Computed values

[rev-vdW-DF2] clean Ag(111) single-crystal surface, ordered monolayer of the carboxylic acid C3H6O2 (R-COOH → RCOO* + ½ H2, R = ethyl), coverage 4.63 molecules nm⁻², 1 per surface cell: avg. no. of bonds to substrate = 2 per molecule, average O–Ag bond length (molecule–surface) = 2.21 Å
[HSE06 on r2SCAN geometries] amorphous oxide with a metal composition of In:Ga:Zn = 10:1:1, In atom (bonded to 5 O; 2.76 Å from the defect) at interstitial H (charge -1; as H on metal; nearest metals In at 1.8 Å, In at 2.8 Å, Zn at 2.9 Å, Ga at 3.2 Å and In at 3.2 Å) (remark: such values missed their lab check, which had only other elements; a learned potential made the glass; usually not the lowest form at this charge; includes a lasting rearrangement of the glass): ¹¹⁵In quadrupole coupling C_Q (eQV_zz/h) = 258 MHz
[PBEsol on HSE06 geometries] alpha-Al2O3 (space group R-3c), Ca on Al's site next to Si on Al's site, charge +1, spin 1/2, about C1 symmetry, nucleus: Si with 6 O at 1.80 to 1.84 Å, part of the defect, 5.28 Å from the atom with the most spin (remark: the isotropic part lacks core polarization): isotropic hyperfine constant a(²⁹Si) = 0.69 MHz, axial component b of the ²⁹Si hyperfine tensor (A∥ = a + 2b) = -0.12 MHz
[HSE06] ZrHfO4 (space group Pc), vacancy–H complex (V_O–H_i), on the O sublattice with 2 Hf and 1 Zr neighbours, average bond length 2.11 Å, total magnetization 0 μB for q = +3 and 1 μB for q = +2 (remark: one charge is never the lowest (negative U); the pair isn't bound at some charges; such energies were too low in their lab check): vertical emission energy for radiative capture of an electron by the defect in charge state +3 = 0.72 eV, vertical absorption energy for exciting an electron from the defect at charge +2 to the conduction band = 3.08 eV
[r2SCAN+rVV10//rev-vdW-DF2] CH3CHI adsorbed on Rh(111) precovered with 6.0 Cl per nm², 1.01 nm² cell (remark: the same calculation in rev-vdW-DF2 missed its lab check on clean surfaces; the slab's lower magnetic state isn't used): E_form (ref. CH4(g), HI(g), H2(g)) = 0.85 eV
[harmonic transition-state theory on RPBE//rev-vdW-DF2] the reaction CH3NH2* → CH3* + NH2* on Al-terminated Ni2Al3(10-11): log10(kf/s⁻¹) at 200 °C = -1.5, log10(kf/s⁻¹) at 300 °C = 1.3, log10(kf/s⁻¹) at 400 °C = 3.3, log10 of the reverse rate coefficient in s⁻¹ per surface site at 300 °C, for unit coverages of the reacting species = -13.5, base-10 logarithm of the reactive sticking coefficient at 300 °C = -8.8
[r2SCAN with semicore states] amorphous In-Ga-Zn oxide (In:Ga:Zn = 1:3:2), O atom (bonded to 1 Ga and 2 Zn at 1.80 to 1.99 Å), defect-free, quenched sample 8 (remark: such values missed their lab check; a learned potential made the glass): ¹⁷O quadrupolar coupling constant C_Q = 3.76 MHz
[RPBE on r2SCAN geometries] TaC (space group Fm-3m), interstitial Re atom (Re_i) (remark: not checked against measurements): dissolution energy of Re, referenced to bulk Re = 10.24 eV
[r2SCAN] amorphous Ga-Zn oxide (Ga:Zn = 1:1), Zn atom (neighbours O at 2.02, 2.02 and 2.08 Å; H at 1.58 Å; nearest metal Ga at 2.84 Å; 1.58 Å from the defect) at interstitial H (charge -1; as H on metal; nearest metals Zn at 1.6 Å, Zn at 1.8 Å, Ga at 3.1 Å, Ga at 3.2 Å and Zn at 3.3 Å) (remark: such values missed their lab check; a learned potential made the glass; usually not the lowest form at this charge): ⁶⁷Zn NQCC (C_Q) = 35.1 MHz, ηQ = 0.51
[HSE06] C interstitial near the Al2O3/4H-SiC(0001) interface, 2.8 Å into the amorphous Al2O3 from interface 1, the Si face, (0001), of 4H-SiC against Al2O3, bonded to 1 Al + 2 O at charge +2, bonded to 2 Al + 1 H + 1 O at charge -2 (remark: one site in one model; its rebonding leaves an atom further out short of a bond; the defect moves or rebonds away from this site; its depth differs with its charge; this method missed its lab check): U_eff = E(q+1) + E(q−1) − 2E(q) at q = +1 = -0.15 eV
[HSE06 on r2SCAN geometries] amorphous indium zinc oxide with an atomic In:Zn ratio of 5:1, O atom (bonded to 2 In and 2 Zn; 2.72 Å from the defect) at an O vacancy holding one H (charge +1; as H on metal; the missing O was bonded to 2 In and 2 Zn; nearest metals Zn at 1.9 Å, In at 2.2 Å, In at 2.3 Å, Zn at 2.7 Å and In at 3.8 Å) (remark: such values missed their lab check; a learned potential made the glass; the sign means little, as η is near 1): ¹⁷O quadrupolar coupling constant C_Q = 0.98 MHz
[HSE06 on r2SCAN geometries] amorphous InGaZnO4 of low density (4.75 g/cm³), In atom (neighbours O at 2.10, 2.20, 2.21 and 2.22 Å; nearest metal Ga at 3.07 Å; 3.54 Å from the defect) with the most spin in its sphere at interstitial H (charge 0; as a hydroxyl; nearest metals Ga at 2.4 Å, Zn at 2.6 Å, In at 2.7 Å, Ga at 3.2 Å and Zn at 3.2 Å) (remark: a learned potential made the glass; it may ionize in a larger cell): local s spin magnetization inside the PAW sphere = 0.228 electrons, p-orbital spin population in the atom's PAW sphere = 0.090 electrons, l = 2 spin population in the atom's PAW augmentation sphere = 0.001 electrons